Calculated properties

## PtAu2Sn3 in R-3c, #167, Ga_Sn defect, 1-in-12 replacement
GGA-PBEsol results
ΔE_sub: 0.09 eV

## Ga8TeSe3S4 in Pm, #6, v_Se⁰ defect (site 1 of 3), supercell size: 32 atoms
GW (G₀W₀@r2SCAN) results
calculated largest energy gap near the Fermi level: 0.977 eV
calculated HOMO-LUMO gap: 0.977 eV

## Be3Se2S in C2/m, #12
PET-OMat-S+D3(BJ) (machine-learned potential) results
Hill shear modulus: 24.57 GPa
Hill-averaged Young's modulus: 60.68 GPa
maximum phonon frequency at Γ (simulation cell): 602.8 cm-1
alloy formation enthalpy from the P-3m1 parent compounds BeSe and BeS: 2.600 meV/atom
Voigt-Reuss-Hill Poisson ratio ν_VRH: 0.235

## α-TiAu, (100) facet, 8.3 Å slab
r²SCAN results
mean distance to the closest neighbouring atom: 2.670 Å
separation of the film's two opposite outermost atomic planes: 6.627 Å
shortest interatomic distance d_min: 2.636 Å

## SrCa2Zn3 in P4/mmm, #123
HSE results
remark: doubtful: it includes the strain energy of another functional's geometry
E_f: -0.16 eV per atom

## La2CoPtO6 in P2_1/c, #14, v_La⁰ defect, supercell size: 40 atoms
r²SCAN results
average outward breathing displacement of the defect's nearest neighbours: 0.180 Å
maximum host-atom displacement Δr_max: 0.225 Å

## U2Cu2As3O in P4/nmm, #129, Si_As defect (site 3 of 3), dopant: Si, 16.7%
GGA-PBEsol results
lattice parameter a: 3.850 Å
lattice constant c: 17.48 Å
average distance from the dopant site to its 4 nearest neighbors: 2.421 Å
change in average atomic volume: -1.029 %

## Mn4AlFeCo2C8 in C2, #5
GGA-PBEsol results
V/N: 9.8 Å3/atom

## CaCoSi in P4/nmm, #129
r2SCAN+rVV10 results
near-Fermi-level density of states (DOS, window half-width ≈ 0.2 eV): 0.525 states/eV per atom

## Zr3Pt2AuAl3 in P31m, neutral Au vacancy, 54-atom cell
BLYP results
near-Fermi-level density of states (DOS, window half-width ≈ 0.4 eV): 0.600 states/eV per atom

## pyrite-type ruthenium diselenide, (001) facet, 12.0 Å slab
AM05 results
remark: doubtful: it includes the strain energy of another functional's geometry
surface energy per unit area: 1.13 J m-2

## Sr3InAlSi2 in Imm2, (100) surface, 8.5 Å film
GGA-PBEsol results
E_vac − E_F: 3.23 eV

## Zr2N2O in Immm, #71, vanadium substitutional on zirconium, 25% V-doped, at a (100) biaxial strain of +3% (ordered structure's axes)
MGGAC results
calculated HOMO-LUMO gap: 1.155 eV

## MoRu2Al in P4/mmm, #123, (110) facet, 8.4 Å slab
LDA results
remark: doubtful: it includes the strain energy of another functional's geometry
surface energy per unit area: 2.86 J m-2

## Cr4ZnC2P in P-6m2, #187, (11-20) facet, 7.2 Å slab
GGA-PBEsol results
near-Fermi-level density of states (DOS, window half-width ≈ 0.2 eV): 0.773 states/eV per atom
spin polarisation in the vicinity of the Fermi level: 5.44 %
maximum site-projected spin moment: 1.861 Bohr magnetons

## SrMg2P2 in P-3m1, #164, (11-20) facet, 12.8 Å slab
LAK results
E_vac − E_VBM: 4.59 eV

## Rb4KNaAs2 in P-6m2, #187
LAK results
remark: doubtful: it includes the strain energy of another functional's geometry
E_f: -0.40 eV per atom

## MnPt5 in C2/m, #12
PBEsol+SOC results
remark: not the ground state
near-Fermi-level density of states (DOS, window half-width ≈ 0.4 eV): 1.097 states/eV per atom
maximum site-projected spin moment: 3.691 Bohr magnetons
maximum absolute local orbital moment: 0.047 Bohr magnetons

## InSbSnS in R3m, #160, (11-20) facet, 4.8 Å slab
r²SCAN results
calculated E_g (direct): 1.645 eV

## MgCdZn4S6 in P3m1, #156, v_S⁰ defect (site 1 of 6), supercell size: 36 atoms
r²SCAN results
calculated largest energy gap near the Fermi level: 2.074 eV
calculated HOMO-LUMO gap: 2.074 eV

## InGa2AlAs4 in I-42m, #121
HSE results
calculated largest energy gap near the Fermi level: 1.350 eV
calculated HOMO-LUMO gap: 1.350 eV

## K2AuMnBr6 in P-1, #2
PBEsol+DMFT results
largest long-lived d-shell local moment in the paramagnetic state: 4.263 Bohr magnetons
largest instantaneous d-electron local moment: 4.347 Bohr magnetons

## V5GaAl2 in I4/mmm, #139, (100) facet, 7.3 Å slab
r2SCAN+SOC results
remark: doubtful: it includes the strain energy of another functional's geometry
surface energy per unit area: 2.13 J m-2

## strontium fluorotitanate (SrTiF6) in R-3m, #166
SOGGA results
remark: doubtful
hole effective mass (harmonic mean over directions): 2.921 m0

## La2YAg in C2/m, #12, v_Ag⁰ defect, vs. pure elements, 32 atoms/cell
GGA-PBEsol results
defect formation energy: 1.27 eV

## Mn2Fe2PtNi11 in P2/m, #10, Ru_Fe defect, 1-in-4 replacement
GGA-PBEsol results
near-Fermi-level density of states (DOS, window half-width ≈ 0.4 eV): 0.990 states/eV per atom
spin polarisation in the vicinity of the Fermi level: -13.27 %
total magnetic moment per cell: 37.18 Bohr magnetons
maximum site-projected spin moment: 3.292 Bohr magnetons

## PdNi2Sn in P4/mmm, #123, In_Sn defect, dopant: In, 12.5%
r2SCAN+rVV10 results
near-Fermi-level density of states (DOS, window half-width ≈ 0.4 eV): 0.787 states/eV per atom

## NiCu8 in I4/mmm, #139, (001) facet, 7.1 Å slab
N12 results
remark: doubtful: it includes the strain energy of another functional's geometry
surface energy per unit area: 1.66 J m-2

## Pb3Se2Te in P2/m, #10, (110) facet, 11.4 Å slab
HSE results
calculated VBM–CBM gap: 0.97 eV

## Ca2Zn3In in Cm, #8, Ag_In defect, 1-in-4 replacement
r²SCAN results
ΔE_sub: 0.56 eV

## Hf2Zr6ON in Fm-3m
GGA-PBEsol results
bulk modulus: 144 GPa

## Pb5SnSe6 in Amm2, #38, two-dimensional structure, 1-layer
rev-vdW-DF2 results
remark: doubtful
hole effective mass (harmonic mean over directions): 0.130 m0